crystal & symmetry & method & result \\
\hline
NbSc6O12 & R-3 & r2SCAN & average phonon frequency 340 1/cm; Debye temperature from the mean phonon frequency 651 K; largest phonon band gap 89 1/cm; zero-point energy correction 63.1 meV/atom; isochoric specific heat capacity (298 K) 0.672 J/(g K) \\
Ca2Ag3TaO6 & C2/m & r2SCAN & average phonon frequency of the Ag atoms 104 1/cm; average phonon frequency of the Ca atoms 235 1/cm; average phonon frequency of the Ta atoms 163 1/cm; average phonon frequency of the O atoms 432 1/cm \\
AgGaTeSe & I212121 & r2SCAN+rVV10 & average phonon frequency of the Ag atoms 76 1/cm; average phonon frequency of the Ga atoms 167 1/cm; average phonon frequency of the Te atoms 116 1/cm; average phonon frequency of the Se atoms 148 1/cm \\
TiBa3S5 & I4/mcm & r2SCAN+rVV10 & average phonon frequency of the Ba atoms 83 1/cm; average phonon frequency of the Ti atoms 306 1/cm; average phonon frequency of the S atoms 200 1/cm \\
Ba4RbSb3O & I4/mcm & r2SCAN+rVV10 & average phonon frequency of the Rb atoms 77 1/cm; average phonon frequency of the Ba atoms 83 1/cm; average phonon frequency of the Sb atoms 89 1/cm; average phonon frequency of the O atoms 275 1/cm \\
BaHfSi3O9 & P-6c2 & r2SCAN & average phonon frequency of the Ba atoms 83 1/cm; average phonon frequency of the Hf atoms 163 1/cm; average phonon frequency of the Si atoms 598 1/cm; average phonon frequency of the O atoms 505 1/cm \\
Sb4Se3 & R-3m & r2SCAN+rVV10 & average phonon frequency of the Sb atoms 98 1/cm; average phonon frequency of the Se atoms 111 1/cm \\
MnGa2F6 & C2/c & r2SCAN+U & average phonon frequency of the Mn atoms 205 1/cm; average phonon frequency of the Ga atoms 220 1/cm; average phonon frequency of the F atoms 280 1/cm \\
FeAgO4 & P-1 & r2SCAN+U & average phonon frequency of the Ag atoms 158 1/cm; average phonon frequency of the Fe atoms 279 1/cm; average phonon frequency of the O atoms 405 1/cm \\
Cu2Y2O5 & Pnma & r2SCAN & average phonon frequency of the Y atoms 185 1/cm; average phonon frequency of the Cu atoms 200 1/cm; average phonon frequency of the O atoms 415 1/cm \\
RuPtBaO6 & P312 & r2SCAN & average phonon frequency of the Ba atoms 86 1/cm; average phonon frequency of the Pt atoms 183 1/cm; average phonon frequency of the Ru atoms 248 1/cm; average phonon frequency of the O atoms 421 1/cm \\
AlScCaSiO6 & C2 & r2SCAN & average phonon frequency of the Ca atoms 207 1/cm; average phonon frequency of the Sc atoms 298 1/cm; average phonon frequency of the Al atoms 481 1/cm; average phonon frequency of the Si atoms 588 1/cm; average phonon frequency of the O atoms 486 1/cm \\
C4H6FN3Zn & I-42d & r2SCAN+rVV10 & average phonon frequency of the Zn atoms 187 1/cm; average phonon frequency of the C atoms 851 1/cm; average phonon frequency of the N atoms 750 1/cm; average phonon frequency of the H atoms 1629 1/cm; average phonon frequency of the F atoms 257 1/cm \\
FeCaBaN2 & C2/m & r2SCAN & average phonon frequency of the Ba atoms 99 1/cm; average phonon frequency of the Ca atoms 202 1/cm; average phonon frequency of the Fe atoms 240 1/cm; average phonon frequency of the N atoms 405 1/cm \\
YMn2Si2 & I4/mmm & r2SCAN & average phonon frequency of the Y atoms 154 1/cm; average phonon frequency of the Mn atoms 230 1/cm; average phonon frequency of the Si atoms 314 1/cm \\
GaZnPS & R3m & r2SCAN & average phonon frequency of the Zn atoms 147 1/cm; average phonon frequency of the Ga atoms 183 1/cm; average phonon frequency of the P atoms 324 1/cm; average phonon frequency of the S atoms 271 1/cm \\